PbSi7 (space group Cmm2) by GGA-PBEsol → B0 72 GPa
Mn2Fe2InGa3 (space group Fmmm) by SevenNet-l3i5 (machine-learned potential) (remark: not the ground state) → B0 91 GPa
cubic RuNiZnGa (space group F-43m, no. 216) by GGA-PBEsol → B0 199 GPa
orthorhombic FeCo2In2Ga2 (space group Fmmm, no. 69) by SevenNet-l3i5 (machine-learned potential) → B0 107 GPa
YNbS4 (space group C2/c) by GGA-PBEsol → B0 81 GPa
tetragonal Pb4SbSe2Br (space group I4/mmm, no. 139) by GGA-PBEsol → B0 45 GPa
orthorhombic CaGa2Se2Te2 (space group Cccm, no. 66) by GGA-PBEsol → B0 34 GPa
trigonal TiCrSi3C5 (space group P3m1, no. 156) by HSE → B0 206 GPa
monoclinic NiAgCu2 (space group P2/m, no. 10) by PET-OMat-S (machine-learned potential) → B0 141 GPa
Mg2AuAg (space group P4/mmm) by PET-OMAD-S (machine-learned potential) → B0 77 GPa
rhombohedral Sc2Au3In2 (space group R-3m, no. 166) by GGA-PBEsol → B0 92 GPa
monoclinic Ta2VMnCo2 (space group C2/m, no. 12) by GGA-PBEsol → B0 249 GPa
cubic Ba2NiSbO6 (space group Fm-3m, no. 225) by HSE → B0 155 GPa
tetragonal ScAl4N5 (space group I4/m, no. 87) by PET-MAD-S 1.6 (machine-learned potential) → B0 240 GPa
cubic NiRhAl2 (space group Fm-3m, no. 225) by PET-OMat-S (machine-learned potential) → B0 171 GPa
monoclinic K2AlInO4 (space group P2/m, no. 10) by GGA-PBEsol → B0 111 GPa